B3 magnesium selenide, Rh dopant on a Mg site, 12.5% Rh substitution by GGA-PBEsol => calculated gap between the highest occupied and lowest unoccupied levels 0.000 eV
MgNi4O8 (R-3m), Ag substituting for Ni (site 2 of 2), 1 in 8 by GGA-PBEsol (remark: doubtful: the moment doesn't fit the electron count, so bands are partly filled on this k-mesh) => calculated gap between the highest occupied and lowest unoccupied levels 0.000 eV, calculated largest spacing between adjacent energy levels near the Fermi level 0.255 eV
silver aluminium sulfide (P3m1, trigonal), Mo dopant on an Ag site, site fraction 1/9 by LDA => calculated gap between the highest occupied and lowest unoccupied levels 0.138 eV
ordered InP0.2As0.6Sb0.2 (C2, monoclinic), Si dopant on an As site (site 2 of 3), site fraction 1/9 by SCAN+rVV10 => calculated gap between the highest occupied and lowest unoccupied levels 0.000 eV
copper(II) tantalate (Immm, orthorhombic), Li dopant on a Cu site (site 2 of 2), site fraction 1/4 by HSE06 => calculated gap between the highest occupied and lowest unoccupied levels 1.718 eV, cell spin magnetic moment 2 μB, maximum spin magnetic moment on a single atom 0.757 μB
In3Ga3PAs5 (Cm), Ge substituting for Ga (site 2 of 3), 11.1% Ge by SOGGA11 => calculated gap between the highest occupied and lowest unoccupied levels 0.000 eV
YGaAl6N8 (P-42m, tetragonal), neutral N vacancy (next to 3 Al and 1 Ga), cell size N_atoms = 32 by HSE06 => calculated gap between the highest occupied and lowest unoccupied levels 0.000 eV, maximum spin magnetic moment on a single atom 0.046 μB
B5N3As2 (Cm, monoclinic) by revTPSS => calculated gap between the highest occupied and lowest unoccupied levels 0.000 eV